DFT (PBEsol) gives WC-type NbN (space group P-6m2) a lowest ω_opt(Γ) (< 0 if imaginary) of 525.2 1/cm.
PBE+D3(BJ) gives CuAsBr4 (space group C2/m) (at 1 GPa) a lowest ω_opt(Γ) (< 0 if imaginary) of -38.76 1/cm.
DFT (PBEsol) predicts that CrSi2 (chromium disilicide) (space group P6422) (-1.5% biaxial strain parallel to (0001)) has a lowest ω_opt(Γ) (< 0 if imaginary) of 208.9 1/cm.
SevenNet-0 (machine-learned potential) predicts that La2FeAlO6 (space group R-3) has a lowest ω_opt(Γ) (< 0 if imaginary) of 42.89 1/cm.
PET-OMat-S (machine-learned potential) predicts that Cs2CoAsI (space group Ima2) has a lowest ω_opt(Γ) (< 0 if imaginary) of -29.75 1/cm.
DFT (PBEsol) predicts that SnGaSrH (space group P3m1) has a lowest ω_opt(Γ) (< 0 if imaginary) of 105.9 1/cm.
PBE+D3(BJ)-ATM gives zinc blende gallium mononitride (+1.2% biaxial strain parallel to (001)) a lowest ω_opt(Γ) (< 0 if imaginary) of 517.1 1/cm and a mean electronic dielectric constant ε∞ of 6.101. When unstrained GaN (zinc blende, F-43m) is measured, the electronic permittivity is 5.35 (single crystal, 300 K).
MACE-MPA-0 (machine-learned potential) gives rutile titanium(IV) oxide a lowest ω_opt(Γ) (< 0 if imaginary) of -111.4 1/cm.
MACE-MPA-0 (machine-learned potential) predicts that Al2ScLaO6 (space group P4/mmm) has a lowest ω_opt(Γ) (< 0 if imaginary) of -257.7 1/cm.
CHGNet 0.3.0 (machine-learned potential) predicts that Th2SbN2 (space group I4/mmm) has a lowest ω_opt(Γ) (< 0 if imaginary) of 57.95 1/cm.
MACE-MPA-0 (machine-learned potential) predicts that WSiC2 (space group P63mc) (-2% biaxial strain parallel to (0001)) has a lowest ω_opt(Γ) (< 0 if imaginary) of 66.19 1/cm.
Stillinger-Weber (force field) gives HgCd4S3Se2 (space group R3m) a lowest ω_opt(Γ) (< 0 if imaginary) of 39.04 1/cm.
PET-OMAD-S (machine-learned potential) gives cubic strontium tin oxide (space group Pm-3m) a lowest ω_opt(Γ) (< 0 if imaginary) of 53.52 1/cm.
EAM (force field) gives PdCo10Fe3 (space group P3m1) a lowest ω_opt(Γ) (< 0 if imaginary) of 27.24 1/cm.
PET-OMat-S (machine-learned potential) gives BaCaSb4 (space group Pm) a lowest ω_opt(Γ) (< 0 if imaginary) of 41.25 1/cm.
DFT (PBEsol) gives fluorite hafnium dioxide (remark: doubtful) a lowest ω_opt(Γ) (< 0 if imaginary) of 258.3 1/cm.
DFT (PBEsol) predicts that In2AlAs2Sb (space group P3m1) has a lowest ω_opt(Γ) (< 0 if imaginary) of 31.78 1/cm.
DFT (PBE) predicts that marcasite iron disulphide (space group Pnnm) (uniaxial [001] strain of -0.8%) has a lowest ω_opt(Γ) (< 0 if imaginary) of 217.5 1/cm.
CHGNet 0.3.0+D3(BJ) (machine-learned potential) gives Sr2NCl (strontium nitride chloride) (space group R-3m) (+1% biaxial strain parallel to (0001)) a lowest ω_opt(Γ) (< 0 if imaginary) of 70.81 1/cm.
revPBE gives Si2GeSn (space group P-4m2) (-1% biaxial strain in the (001) plane) a lowest ω_opt(Γ) (< 0 if imaginary) of 77.26 1/cm.
r2SCAN meta-GGA gives an ultrathin sheet of AlCl3 (aluminum trichloride) (under an in-plane biaxial strain of +2%) a lowest ω_opt(Γ) (< 0 if imaginary) of 107.4 1/cm.
PET-OMat-S (machine-learned potential) predicts that Ta2WN3 (space group P-6m2) has a lowest ω_opt(Γ) (< 0 if imaginary) of 104.5 1/cm.
PET-OMAD-S (machine-learned potential) gives Nb2SnCGe2 (space group I-4m2) a lowest ω_opt(Γ) (< 0 if imaginary) of 49.45 1/cm.
PBEsol+D3 gives ordered ZnTe0.25Se0.75 (space group P-43m) a lowest ω_opt(Γ) (< 0 if imaginary) of 47.78 1/cm.
DFT (PBE) gives AlGa2NAs2 (space group P3m1) a lowest ω_opt(Γ) (< 0 if imaginary) of 54.72 1/cm.
DFT (PBEsol) predicts that Al2PtRh (space group P4/mmm) (-0.75% biaxial strain parallel to (001)) has a lowest ω_opt(Γ) (< 0 if imaginary) of 106.1 1/cm.
DFT (PBE) predicts that GeTaCSn (space group P3m1) has a lowest ω_opt(Γ) (< 0 if imaginary) of 59.60 1/cm.
DFT (PBEsol) gives K4Ag2AsBi (space group Amm2) (+1.5% biaxial strain in the (001) plane) a lowest ω_opt(Γ) (< 0 if imaginary) of 48.76 1/cm.
PET-OMAD-S (machine-learned potential) predicts that NbScTe2 (space group P-3m1) has a lowest ω_opt(Γ) (< 0 if imaginary) of 130.4 1/cm.
SevenNet-0 (machine-learned potential) predicts that Al4NiRhIr2 (space group P4mm) has a lowest ω_opt(Γ) (< 0 if imaginary) of 55.31 1/cm.
MACE-MPA-0 (machine-learned potential) predicts that Ta2ScLuO8 (space group I-4) has a lowest ω_opt(Γ) (< 0 if imaginary) of 47.92 1/cm.
MACE-MPA-0 (machine-learned potential) gives In4CuZnO8 (space group F-43m) a lowest ω_opt(Γ) (< 0 if imaginary) of 72.50 1/cm.